Computed values

HSE06 run on oxygen interstitial close to the amorphous Al2O3/amorphous In3GaZn2O8 interface, 3.4 Å into the amorphous In3GaZn2O8 from interface 2, bonded to 1 In + 1 O + 1 Zn at charge 0, bonded to 1 In + 2 Zn at charge -2 (remark: one site in one model; shallow levels aren't counted; the defect moves or rebonds away from this site; its depth differs with its charge) finished: thermodynamically stable charge state with E_F at the valence band maximum of amorphous In3GaZn2O8 = 0.00 e, defect charge state with the Fermi level at the conduction band edge of amorphous In3GaZn2O8 = -2 e
r2SCAN on r2SCAN+rVV10 geometries run on P-3m1 hexagonal La2O3 (0001) film, free-standing, 6 cation layers, indexed on a 3.9 × 3.9 × 6.1 Å cell, 2×2 cell, bare, doped with 1 Lu for La per 53 Å² cell, dopants in the second cation layer (remark: the same calculation in r2SCAN+rVV10 missed its lab check) finished: segregation energy of Lu from the film's middle, negative if favorable = -0.150 eV per Lu
harmonic transition-state theory on optB88-vdW//rev-vdW-DF2 run on splitting of CHCHCHCC* into C2H2* + CHCC* on the mixed hafnium/nitrogen-terminated HfN(100) surface (remark: the same calculation in rev-vdW-DF2 missed its lab check on barriers) finished: log10 of the rate constant of the forward reaction in s⁻¹ at 200 °C = 1.2, log10 of the rate constant of the forward reaction in s⁻¹ at 300 °C = 3.2, log10 of the rate constant of the forward reaction in s⁻¹ at 400 °C = 4.6, log₁₀(k_−1/s⁻¹), reverse step, per site with θ = 1 for each reacting adsorbate, T = 300 °C = 9.1
r2SCAN run on wurtzite ZnO [P6_3mc], N replacing O (N_O), charge +1, 2 unpaired electrons finished: d(N–Zn) to the closest Zn atom = 1.95 Å, d(N–Zn) for the 2nd closest Zn atom = 1.97 Å, 3rd shortest N–Zn interatomic distance = 1.98 Å, interatomic distance r(N–Zn) to the 4th closest Zn atom = 1.99 Å